When the point defect I_Se in rhombohedral ordered PbSe0.5Te0.5 in R-3m (sublattice concentration 1/7) is calculated with PBE, the lattice constant a is 4.562 Å, the lattice constant c is 22.31 Å, the mean distance from the doped site to its 6 nearest neighbours is 3.420 Å and the change in volume per atom is 2.099 %. We ran PBE on rhombohedral zirconium molybdenum carbide (Zr4MoC5) in R-3m and found that its lattice constant a is 3.277 Å and its lattice constant c is 40.14 Å. We ran PBE on Ba2ZrTiO6 in P4mm and found that its lattice constant a is 5.810 Å and its lattice constant c is 4.249 Å. When the point defect Zr_Hf (6-fold site) in tetragonal hafnium silicide (Hf3Si2) in P4/mbm (doped with 16.7% zirconium) is calculated with r²SCAN, the lattice constant a is 7.007 Å, the lattice constant c is 3.672 Å, the mean distance from the doped site to its 6 nearest neighbours is 2.783 Å and the change in volume per atom is 0.770 %. We ran LDA on the point defect Br_Se in orthorhombic CuGaSeTe in I212121 (sublattice concentration 1/8) and found that its lattice constant a is 5.772 Å, its lattice constant b is 5.765 Å, its lattice constant c is 11.39 Å, its mean distance from the doped site to its 4 nearest neighbours is 2.599 Å and its change in volume per atom is 1.705 %. We ran LDA on Pb4SSeTe2 in R3m and found that its lattice constant a is 4.363 Å and its lattice constant c is 42.65 Å. When monoclinic tungsten molybdenum sulfide (W2MoS6) in Cm is calculated with PBE+D3(BJ), the lattice constant a is 12.17 Å, the lattice constant b is 3.155 Å, the lattice constant c is 9.451 Å, the density is 6.998 g/cm³, the mean distance to the nearest neighbour is 2.403 Å and the β of the conventional cell is 120.9 °. When the point defect Se_As (next to 1 Al and 3 Ga) in CuPt-ordered Ga0.5Al0.5As (sublattice concentration 1/14) is calculated with PBE, the lattice constant a is 4.083 Å, the lattice constant c is 20.00 Å, the mean distance from the doped site to its 4 nearest neighbours is 2.590 Å and the change in volume per atom is 1.186 %. When the point defect N_O in delafossite PdCoO2 (doped with 7.14% nitrogen) is calculated with PBE, the lattice constant a is 2.861 Å, the lattice constant c is 17.82 Å, the mean distance from the doped site to its 4 nearest neighbours is 1.878 Å and the change in volume per atom is -0.156 %. We ran PBE on the point defect C_N in tetragonal BN in I-4m2 (1-in-16 doping, with -2% equibiaxial strain parallel to (001)) and found that its lattice constant a is 2.511 Å, its lattice constant c is 3.678 Å, its mean distance from the doped site to its 4 nearest neighbours is 1.568 Å and its change in volume per atom is 0.612 %. We ran PBE on LaAu2Sn in Fm-3m and found that its lattice constant a is 7.264 Å, its density is 11.29 g/cm³, its mean distance to the nearest neighbour is 3.145 Å and its shortest distance between two atoms is 3.145 Å. When the point defect Bi_Ge (site 2 of 2) in monoclinic ordered Ge0.75Si0.25O2 in C2 (doped with 8.33% bismuth) is calculated with r²SCAN, the lattice constant a is 7.075 Å, the lattice constant b is 7.008 Å, the lattice constant c is 7.245 Å, the mean distance from the doped site to its 4 nearest neighbours is 2.100 Å and the change in volume per atom is 2.997 %. When TaNb3N4 in C2 is calculated with PBEsol, the lattice constant a is 6.426 Å, the lattice constant b is 5.076 Å and the lattice constant c is 5.862 Å. We ran PBE on SiGe in P-3m1 and found that its lattice constant a is 3.951 Å, its lattice constant c is 6.527 Å, its density is 3.791 g/cm³, its mean distance to the nearest neighbour is 2.422 Å and its shortest distance between two atoms other than H is 2.402 Å. When As substituting for Si (site 1 of 4) in ZrTiPd2Si4 in Pm (1 in 16) is calculated with r²SCAN, the lattice constant a is 4.948 Å, the lattice constant b is 3.548 Å, the lattice constant c is 7.222 Å, the mean distance from the doped site to its 8 nearest neighbours is 2.665 Å and the change in volume per atom is 0.661 %. When trigonal Fe3Co2Ni intermetallic in P-3m1 is calculated with PBE, the lattice constant a is 4.020 Å and the lattice constant c is 4.934 Å.